Pd-Au compound Pd7Au5 [No. 12] | DFT-PBEsol (remark: without LO-TO splitting) | maximum zone-center phonon frequency (no LO-TO splitting) 201 cm-1
Sc6PtSe5 (scandium platinum selenide) [No. 12] | PET-MAD-S 1.6 (machine-learned potential) (remark: without LO-TO splitting) | maximum zone-center phonon frequency (no LO-TO splitting) 218 cm-1
Y-Zn compound Y5Zn [No. 123] | PET-OMAD-S (machine-learned potential) (remark: without LO-TO splitting) | maximum zone-center phonon frequency (no LO-TO splitting) 144 cm-1
KMnCl3 (potassium manganese chloride) [No. 11] | DFT-PBEsol (remark: not the ground state; without LO-TO splitting) | maximum zone-center phonon frequency (no LO-TO splitting) 331 cm-1
V-In compound V2In [No. 139] | DFT-PBEsol (remark: without LO-TO splitting) | maximum zone-center phonon frequency (no LO-TO splitting) 297 cm-1
Mg-Co-Sn compound Mg2CoSn [No. 194] | DFT-PBEsol (remark: without LO-TO splitting) | maximum zone-center phonon frequency (no LO-TO splitting) 289 cm-1
La-Sc-Zn compound La2ScZn [No. 99] | DFT-PBEsol (remark: without LO-TO splitting) | maximum zone-center phonon frequency (no LO-TO splitting) 178 cm-1
Au4In3Sb3 (gold indium antimonide) [No. 156] | MACE-MPA-0 (machine-learned potential) (remark: without LO-TO splitting) | maximum zone-center phonon frequency (no LO-TO splitting) 122 cm-1